Computed values

Within r2SCAN with semicore states, a Ga atom (bonded to 4 O at 1.84 to 1.88 Å) in amorphous phase of InGaZnO₄ (270 K/ps quench) (quenched sample no. 4, free of defects) (remark: such values missed their lab check; a learned potential made the glass; the sign means little, as η is near 1) is found to have a ⁷¹Ga C_Q of -8.6 MHz.